Computed values

Crystal & Symmetry & Functional & Remark & ΔH_mix relative to In₃AlN₂As₂ (Pm) and In₃AlN₂P₂ (Pm) [meV per atom] \\
\hline
In₆Al₂N₄AsP₃ & No. 8 & GGA-PBEsol & - & -0.054 \\
In₃AlN₂AsP & No. 1 & optB88-vdW & doubtful: it includes the strain energy of another functional's geometry & 3.842 \\